Simulation summary

* Zr3Ti10Mo2N15 (space group C2/m), two solute atoms far from each other: DFT (r2SCAN) shortest Mo–Mo distance 4.458 Å